{"compound": "FeYSr2O6", "space_group": "Fm-3m, no. 225", "method": "HSE06", "formation energy [eV per atom]": -2.48}
{"compound": "Nb5Te2", "space_group": "I4/mmm, no. 139", "method": "OFR2", "remark": "doubtful: it includes the strain energy of another functional's geometry", "formation energy [eV per atom]": -0.26}
{"compound": "Al2In2SbAs3", "space_group": "Cmmm, no. 65", "method": "r²SCAN", "formation energy [eV per atom]": -0.09}
{"compound": "SrAg2GeO4", "space_group": "I222", "method": "PBEsol", "formation energy [eV per atom]": -1.45}
{"compound": "InLa2Te", "space_group": "R-3m, no. 166", "method": "PBEsol", "formation energy [eV per atom]": -0.95}
{"compound": "RbCdCO3F", "space_group": "P-6m2", "method": "SevenNet-0+D3(BJ) (machine-learned potential)", "formation energy [eV per atom]": -1.80}
{"compound": "Gd2YMn4Sn4", "space_group": "Immm", "method": "PET-OMat-S (machine-learned potential)", "remark": "not the ground state", "formation energy [eV per atom]": -0.30}
{"compound": "CuPtCa3", "space_group": "P2_1/m, no. 11", "method": "PET-OMAD-S (machine-learned potential)", "formation energy [eV per atom]": -0.46}
{"compound": "Cu2GeO3", "space_group": "Imm2, no. 44", "method": "HSE06", "remark": "doubtful: it relaxed to a cell whose proportions differ from the given one's by over 8%", "formation energy [eV per atom]": -0.94}
{"compound": "Au3Ni3Mn2", "space_group": "Pmmm, no. 47", "method": "MACE-MPA-0 (machine-learned potential)", "formation energy [eV per atom]": -0.05}
{"compound": "In2AlGa5P6Bi2", "space_group": "Pm, no. 6", "method": "PBEsol+D3(BJ)", "remark": "doubtful: it includes the strain energy of another functional's geometry", "formation energy [eV per atom]": -0.09}
{"compound": "Au2TeS", "space_group": "Cmc2_1, no. 36", "method": "r²SCAN", "remark": "doubtful: it relaxed to a cell whose proportions differ from the given one's by over 8%", "formation energy [eV per atom]": 0.05}
{"compound": "KLiZnO2", "space_group": "C2/m", "method": "MACE-MPA-0 (machine-learned potential)", "formation energy [eV per atom]": -1.64}
{"compound": "NbLa4As2Te", "space_group": "P2/m, no. 10", "method": "r²SCAN+SOC", "formation energy [eV per atom]": -0.92}
{"compound": "Pt7Rh2", "space_group": "P-31m, no. 162", "method": "LDA", "remark": "doubtful: it includes the strain energy of another functional's geometry", "formation energy [eV per atom]": 0.00}
{"compound": "YCaPTe", "space_group": "R3m, no. 160", "method": "RPA@r²SCAN", "remark": "doubtful: it includes the strain energy of another functional's geometry", "formation energy [eV per atom]": -1.75}
{"compound": "Co6NbTi", "space_group": "Fm-3m, no. 225", "method": "vdW-DF2", "formation energy [eV per atom]": -0.23}
{"compound": "Pt2VS6", "space_group": "P-3m1, no. 164", "method": "LDA", "remark": "doubtful: it includes the strain energy of another functional's geometry", "formation energy [eV per atom]": -0.64}
{"compound": "FeCo", "space_group": "P-3m1, no. 164", "method": "r²SCAN", "remark": "not the ground state", "formation energy [eV per atom]": 0.09}
{"compound": "TiPtAl2", "space_group": "P4/mmm", "method": "r²SCAN+rVV10", "remark": "doubtful: it includes the strain energy of another functional's geometry", "formation energy [eV per atom]": -0.76}
{"compound": "In4MnMgSe8", "space_group": "R3m, no. 160", "method": "LDA", "remark": "not the ground state; doubtful: it includes the strain energy of another functional's geometry", "formation energy [eV per atom]": -0.52}
{"compound": "AgAu2InSb2", "space_group": "P-4m2", "method": "r²SCAN", "formation energy [eV per atom]": -0.06}
{"compound": "Ir4SrP3", "space_group": "P4/mmm, no. 123", "method": "optB86b-vdW", "remark": "doubtful: it includes the strain energy of another functional's geometry", "formation energy [eV per atom]": -0.64}
{"compound": "AlCu2Au", "space_group": "P4/mmm, no. 123", "method": "AM05", "remark": "doubtful: it includes the strain energy of another functional's geometry", "formation energy [eV per atom]": -0.23}
{"compound": "BiAg2LiCl6", "space_group": "R3, no. 146", "method": "r²SCAN", "formation energy [eV per atom]": -1.11}
{"compound": "In5Ag2", "space_group": "C2/m, no. 12", "method": "WC", "remark": "doubtful: it includes the strain energy of another functional's geometry", "formation energy [eV per atom]": 0.02}
{"compound": "BaSrH2Br4", "space_group": "P1", "system": "P1 order with 50% unlike pairs", "method": "PET-OMat-S (machine-learned potential)", "formation energy [eV per atom]": -1.73}
{"compound": "InScAu2S4", "space_group": "P222_1, no. 17", "method": "r²SCAN", "formation energy [eV per atom]": -0.79}
{"compound": "Au5NiAs", "space_group": "P4/mmm", "method": "HSE06", "remark": "doubtful: it includes the strain energy of another functional's geometry", "formation energy [eV per atom]": 0.20}
{"compound": "Sc3MgSe", "space_group": "Cmcm, no. 63", "method": "TM", "remark": "doubtful: it includes the strain energy of another functional's geometry", "formation energy [eV per atom]": -0.59}
{"compound": "Al7P2As3N2", "space_group": "R3m, no. 160", "method": "AM05", "remark": "doubtful: it includes the strain energy of another functional's geometry", "formation energy [eV per atom]": -0.44}
{"compound": "TaW2S4Se2", "space_group": "P3m1", "method": "rev-vdW-DF2", "formation energy [eV per atom]": -0.86}